formula	symmetry	functional	near-Fermi-level density of states (DOS, window half-width ≈ 0.2 eV) [states/eV per atom]
Pt$_5$CuP	P4/mmm, no. 123	PBEsol	0.772